DFT results

compound; symmetry; case; method; remark; result; experimental value
Hf₂ZrSe₄Te₂; P3m1, no. 156; -; optB88-vdW; -; density of electronic states g(E) within roughly 0.2 eV on either side of the Fermi level 0.191 states/eV per atom; -
SnGe; I4̄m2, no. 119; -0.5% (110) biaxial strain; LDA; -; "density of electronic states g(E) within roughly 0.2 eV on either side of the Fermi level 0.410 states/eV per atom; mean Fermi velocity ⟨vF⟩ 13.06 10⁵ m/s; strain energy 0.479 meV per atom; ⟨σ∥⟩ (tension positive) -0.746 GPa"; -
TaSe₂; P6₃/mmc, no. 194; same cell size and shape as TaS₂; LDA; -; density of electronic states g(E) within roughly 0.2 eV on either side of the Fermi level 0.617 states/eV per atom; -
Nb₃WS₄Se₄; -; sheet, in-plane uniaxial ε = +3%, ⊥ shortest lattice translation; LDA; -; "density of electronic states g(E) within roughly 0.2 eV on either side of the Fermi level 0.637 states/eV per atom; strain energy 8.329 meV per atom; uniaxial stress (tension positive) 2.973 N/m"; -
GaBNSb; R3m, no. 160; -; LAK; -; density of electronic states g(E) within roughly 0.2 eV on either side of the Fermi level 0.096 states/eV per atom; -
α-Fe; -; uniaxial strain ∥ [001]: -2.4%; PBEsol; -; "density of electronic states g(E) within roughly 0.2 eV on either side of the Fermi level 0.952 states/eV per atom; mean Fermi velocity ⟨vF⟩ 4.140 10⁵ m/s; spin polarization near EF 44.12 %; maximum spin magnetic moment on a single atom 2.083 Bohr magnetons; strain energy 4.615 meV per atom; uniaxial tensile stress (negative in compression) -5.487 GPa"; unstrained Fe (α, Im-3m): ordered moment 2.175 μB (for Fe, 300 K, spin moment)
Hg2CuP; Cmcm; -; LAK; doubtful; density of electronic states g(E) within roughly 0.2 eV on either side of the Fermi level 0.319 states/eV per atom; -
WVB₂; Pmm2, no. 25; -; PBE; -; "density of electronic states g(E) within roughly 0.2 eV on either side of the Fermi level 0.586 states/eV per atom; mean Fermi velocity ⟨vF⟩ 3.904 10⁵ m/s"; -
Ag₅CuIn₂; Pm, no. 6; -; LAK; -; density of electronic states g(E) within roughly 0.2 eV on either side of the Fermi level 0.301 states/eV per atom; -
HfTaTi2Si4; Pmmm; -; WC; -; density of electronic states g(E) within roughly 0.2 eV on either side of the Fermi level 0.565 states/eV per atom; -
TiHf; Pmm2, no. 25; uniaxial strain ∥ [100]: -1%; PBEsol; -; "density of electronic states g(E) within roughly 0.2 eV on either side of the Fermi level 0.880 states/eV per atom; strain energy 1.416 meV per atom; uniaxial tensile stress (negative in compression) -2.224 GPa"; -
BaSrHfNbO6; Pmmm; -; PBEsol+U; -; density of electronic states g(E) within roughly 0.2 eV on either side of the Fermi level 0.272 states/eV per atom; -